Computed values

When ordered AlP0.5As0.5 (R-3m) is calculated with GGA-PBE, the lattice parameter a is 3.637 Å, the unit cell dimension c is 18.27 Å, the mass density is 3.806 g/cm^3, the mean distance to the closest neighbouring atom is 2.568 Å and the minimum interatomic distance is 2.542 Å.
We ran GGA-PBEsol on Si on the Sb site (Si_Sb) in Au5Sb (R32) (1/4 substitution) and found that its lattice parameter a is 5.122 Å, its unit cell dimension c is 14.08 Å, its average distance from the dopant site to its 12 nearest neighbors is 2.889 Å and its per-atom volume change ΔV/V0 is -0.982 %.
We ran GGA-PBEsol on tetragonal HfSrO3 (I4/mcm) and found that its lattice parameter a is 5.708 Å, its unit cell dimension c is 8.250 Å, its mass density is 7.763 g/cm^3, its mean distance to the closest neighbouring atom is 2.170 Å and its mean separation ⟨d⟩ between hafnium and its 6 closest neighbors is 2.065 Å. In experiments on HfSrO3 (perovskite), the density is 7.74 g/cm³ (from unit-cell volume).
When Sc3Y2N5 (C2/m) is calculated with GGA-PBEsol, the lattice parameter a is 10.86 Å, the lattice parameter b is 3.282 Å and the unit cell dimension c is 8.048 Å.
We ran GGA-PBEsol on Mn on the Ti site (Mn_Ti) in WTi (Cmmm) (1/16 substitution) and found that its lattice parameter a is 3.138 Å, its lattice parameter b is 4.472 Å, its unit cell dimension c is 4.412 Å, its average distance from the dopant site to its 8 nearest neighbors is 2.636 Å and its per-atom volume change ΔV/V0 is -1.004 %.
When a 2D sheet of YCl is calculated with GGA-PBEsol, the lattice parameter a is 3.661 Å and the distance between the outermost atomic planes is 6.316 Å.
When ZnO (F-43m) is calculated with GGA-PBE, the lattice parameter a is 4.629 Å, the mass density is 5.450 g/cm^3, the mean distance to the closest neighbouring atom is 2.004 Å and the mean separation ⟨d⟩ between oxygen and its 4 closest neighbors is 2.004 Å. Measurements on it find a = 4.47 Å (zinc-blende). Measurements on ZnO (wurtzite, P63mc) find a density of 5.7 g/cm³ (300 K).
We ran GGA-PBEsol on Ir on the Ru site (Ir_Ru) in Cd2Ru2LaB (P4/mmm) (1/8 substitution) and found that its lattice parameter a is 4.250 Å, its unit cell dimension c is 5.954 Å, its average distance from the dopant site to its 2 nearest neighbors is 2.132 Å and its per-atom volume change ΔV/V0 is 0.053 %.
When NbTaCN (P3) is calculated with GGA-PBE, the lattice parameter a is 5.279 Å and the unit cell dimension c is 5.925 Å.
When W substituting for Mo (site 1 of 2) in TaMo3N4 (C2/m) (16.7% W) is calculated with GGA-PBEsol, the lattice parameter a is 12.40 Å, the lattice parameter b is 2.859 Å, the unit cell dimension c is 4.920 Å, the average distance from the dopant site to its 6 nearest neighbors is 2.173 Å and the per-atom volume change ΔV/V0 is 0.167 %.
When rock-salt CdO is calculated with GGA-PBEsol, the lattice parameter a is 4.703 Å, the mass density is 8.200 g/cm^3, the mean distance to the closest neighbouring atom is 2.351 Å and the minimum interatomic distance is 2.351 Å. Measurements on it find a = 4.69 Å and a density of 8150 kg/m³ (cubic, 298 K).
When ordered In0.5Ga0.5As0.5Sb0.5 (R3m) is calculated with GGA-PBE, the lattice parameter a is 4.387 Å and the unit cell dimension c is 21.47 Å.
When W on the Cr site (W_Cr) in CrTiC2 (R-3m) (1/7 substitution) is calculated with GGA-PBEsol, the lattice parameter a is 2.949 Å, the unit cell dimension c is 14.55 Å, the average distance from the dopant site to its 6 nearest neighbors is 2.101 Å and the per-atom volume change ΔV/V0 is 2.178 %.
When a (001) film of FeS2 (about 8 Å thick) is calculated with LDA, the lattice parameter a is 5.287 Å, the lattice parameter b is 5.287 Å, the mean distance to the closest neighbouring atom is 2.134 Å and the distance between the outermost atomic planes is 6.467 Å.
When ordered Sn0.5Ge0.5S0.5Te0.5 (R3m) is calculated with r2SCAN+rVV10, the lattice parameter a is 4.124 Å and the unit cell dimension c is 21.26 Å.
When Cd substituting for Al in InAlP2 (P-4m2) (1 in 8) is calculated with GGA-PBE, the lattice parameter a is 4.064 Å, the unit cell dimension c is 5.752 Å, the average distance from the dopant site to its 4 nearest neighbors is 2.567 Å and the per-atom volume change ΔV/V0 is 1.390 %.